Computed values

Q: What does DFT (r2SCAN) give for Lu$_{2}$O$_{3}$ (C2/m)?
A: The mean radius of the first coordination shell around the lutetium site is 2.229 Å.